formula & symmetry & method & S p-orbital contribution to the top of the valence band [%] & valence-band-edge weight projected onto silver d orbitals [%] \\
\hline
LiAgS & F-43m & r2SCAN+rVV10 & 66 & 32 \\